Calculated properties

With r2SCAN, we obtain for interstitial H in non-crystalline In-Ga oxide of metal ratio In:Ga = 1:1 (-1 charge state, H–Ga bond lengths 1.61 Å and 1.97 Å, shortest H···O distance 2.42 Å) (remark: a learned potential made the glass; this method's wavenumbers just missed their lab check) an ω_max of H (harmonic) of 1714 cm-1 and a QTAIM charge of H of -0.45 e. With r2SCAN, we obtain for interstitial H in amorphous Ga2O3 (charge -1, with H bonded to Ga at 1.66 Å, Ga at 1.89 Å, and 2.37 Å from the nearest O) (remark: a learned potential made the glass; this method's wavenumbers just missed their lab check) an ω_max of H (harmonic) of 1602 cm-1 and a QTAIM charge of H of -0.47 e. Calculations on an O vacancy filled by one H in amorphous InGaZnO4 (-1 charge state, H–In bond lengths 1.74 Å and 1.93 Å, shortest H···O distance 2.26 Å) with r2SCAN (remark: a learned potential made the glass; this method's wavenumbers just missed their lab check) yield an ω_max of H (harmonic) of 1799 cm-1 and a QTAIM charge of H of -0.41 e. With r2SCAN, we obtain for interstitial H in non-crystalline In-Zn oxide of metal ratio In:Zn = 1:3 (-1 charge state, H coordinated to two Zn (1.62, 1.93 Å) and one In (2.22 Å), nearest O 2.37 Å from H) (remark: a learned potential made the glass; this method's wavenumbers just missed their lab check) an ω_max of H (harmonic) of 1673 cm-1 and a QTAIM charge of H of -0.47 e. With r2SCAN, we obtain for an O vacancy holding one H in amorphous In-Ga-Zn oxide (In:Ga:Zn = 4:1:1) (charge -1, with H bonded to Ga at 1.63 Å, In at 1.93 Å, and 2.39 Å from the nearest O) (remark: a learned potential made the glass; this method's wavenumbers just missed their lab check) an ω_max of H (harmonic) of 1736 cm-1 and a QTAIM charge of H of -0.48 e. Calculations on amorphous indium gallium zinc oxide (In:Ga:Zn = 3:1:1 in atomic ratio) with interstitial hydrogen (one H–Zn bond (1.68 Å) and one H–In bond (1.94 Å), first O neighbour of H at 2.19 Å, defect in the -1 charge state) with r2SCAN (remark: a learned potential made the glass; this method's wavenumbers just missed their lab check) yield an ω_max of H (harmonic) of 1309 cm-1 and a QTAIM charge of H of -0.43 e. Calculations on amorphous indium gallium zinc oxide (In:Ga:Zn = 5:1:3 in atomic ratio) with interstitial hydrogen (one H–Zn bond (1.72 Å) and one H–In bond (1.97 Å), first O neighbour of H at 2.50 Å, defect in the -1 charge state) with r2SCAN (remark: a learned potential made the glass; this method's wavenumbers just missed their lab check) yield an ω_max of H (harmonic) of 1298 cm-1 and a QTAIM charge of H of -0.45 e. Calculations on interstitial H in non-crystalline Ga-Zn oxide of metal ratio Ga:Zn = 1:2 (-1 charge state, H–Zn bond lengths 1.62 Å and 1.70 Å, shortest H···O distance 2.79 Å) with r2SCAN (remark: a learned potential made the glass; this method's wavenumbers just missed their lab check) yield an ω_max of H (harmonic) of 1568 cm-1 and a QTAIM charge of H of -0.41 e. With r2SCAN, we obtain for interstitial H in non-crystalline In-Zn oxide of metal ratio In:Zn = 1:2 (-1 charge state, H–Zn bond lengths 1.63 Å and 1.71 Å, shortest H···O distance 2.51 Å) (remark: a learned potential made the glass; this method's wavenumbers just missed their lab check) an ω_max of H (harmonic) of 1500 cm-1 and a QTAIM charge of H of -0.41 e. With r2SCAN, we obtain for an O vacancy holding one H in amorphous In-Sn oxide (In:Sn = 9:1) (in charge state +1, with hydrogen bound to three indium atoms (1.96, 2.07, 2.43 Å) and 2.63 Å from the nearest oxygen) (remark: a learned potential made the glass; this method's wavenumbers just missed their lab check) an ω_max of H (harmonic) of 1274 cm-1 and a QTAIM charge of H of -0.50 e. Calculations on amorphous indium gallium zinc oxide (In:Ga:Zn = 1:1:2 in atomic ratio) with interstitial hydrogen (one H–Ga bond (1.58 Å) and one H–Zn bond (2.09 Å), first O neighbour of H at 2.68 Å, defect in the -1 charge state) with r2SCAN (remark: a learned potential made the glass; this method's wavenumbers just missed their lab check) yield an ω_max of H (harmonic) of 1760 cm-1 and a QTAIM charge of H of -0.42 e. Calculations on interstitial H in non-crystalline Ga-Zn oxide of metal ratio Ga:Zn = 1:1 (Zn-bound H in charge state -1, bond length 1.58 Å, min. H···O separation 2.48 Å) with r2SCAN (remark: a learned potential made the glass; this method's wavenumbers just missed their lab check) yield an ω_max of H (harmonic) of 1709 cm-1 and a QTAIM charge of H of -0.45 e. Calculations on an O vacancy holding one H in amorphous In-Ga oxide (In:Ga = 1:5) (one H–Ga bond (1.67 Å) and one H–In bond (2.08 Å), first O neighbour of H at 2.50 Å, defect in the -1 charge state) with r2SCAN (remark: a learned potential made the glass; this method's wavenumbers just missed their lab check) yield an ω_max of H (harmonic) of 1547 cm-1 and a QTAIM charge of H of -0.48 e. Calculations on an O vacancy holding one H in amorphous In-Zn oxide (In:Zn = 1:5) (one H–Zn bond (1.66 Å) and one H–In bond (1.89 Å), first O neighbour of H at 2.61 Å, defect in the +1 charge state) with r2SCAN (remark: a learned potential made the glass; this method's wavenumbers just missed their lab check) yield an ω_max of H (harmonic) of 1584 cm-1 and a QTAIM charge of H of -0.44 e. Calculations on one H atom captured in an O vacancy in a-InGaZnO_x (In:Ga:Zn = 5:1:6) (one H–Zn bond (1.69 Å) and one H–In bond (1.95 Å), first O neighbour of H at 2.52 Å, defect in the +1 charge state) with r2SCAN (remark: a learned potential made the glass; this method's wavenumbers just missed their lab check) yield an ω_max of H (harmonic) of 1280 cm-1 and a QTAIM charge of H of -0.43 e. With r2SCAN, we obtain for interstitial H in amorphous In2O3 (charge -1, with H bonded to In at 1.90 Å, In at 2.03 Å, and 2.45 Å from the nearest O) (remark: a learned potential made the glass; this method's wavenumbers just missed their lab check) an ω_max of H (harmonic) of 1399 cm-1 and a QTAIM charge of H of -0.48 e.